Simulation summary

amorphous HfO2 surface with an OH density of 6.7 nm⁻², H2O adsorbed on a full inhibitor layer of butyl(dimethylamino)dimethylsilane (bound by SiMe2(nBu)(NMe2) + H* → SiC6H15* + C2H7N; 2.5 per nm²), lateral cell area: 1.19 nm²
functional: transition-state theory on rev-vdW-DF2//r²SCAN+rVV10
remark: r2SCAN+rVV10 missed its lab check on layers' densities and losses; one patch of a glass that a learned potential made
Arrhenius desorption activation energy of the intact molecule at 250 °C: 0.84 eV
log10 of the first-order rate constant for molecular desorption in s⁻¹ at 150 °C: 6.7
log10 of the first-order rate constant for molecular desorption in s⁻¹ at 250 °C: 8.7
log10 of the first-order rate constant for molecular desorption in s⁻¹ at 350 °C: 10.0
log10 of the first-order rate constant for molecular desorption in s⁻¹ at 450 °C: 10.9